Calculated properties

Compound  Symmetry  System  Functional  VBM depth below vacuum [eV]
cubic BeAl₂O₄ (beryllium aluminum oxide)  Fd3̄m, #227  (100) facet  r2SCAN meta-GGA  6.48
rock salt magnesium selenide (100)  -  -  r2SCAN meta-GGA  5.52
cubic trimagnesium diarsenide (111)  Ia3̄, #206  -  r2SCAN meta-GGA  4.49
Ca2SnS4  P21/m  (100) surface  r²SCAN+rVV10  6.42
tetragonal FeMn₂S₃ (001)  I4/mmm, #139  -  r2SCAN meta-GGA  4.41
chalcopyrite ZnSnN2  I-42d  (110) surface  r²SCAN+rVV10  5.56
orthorhombic FeMnF₅ (101)  Pmma, #51  -  r²SCAN+U  6.80
rhombohedral Li₄OF₂ (0001)  R3̄m, #166  -  r2SCAN meta-GGA  5.64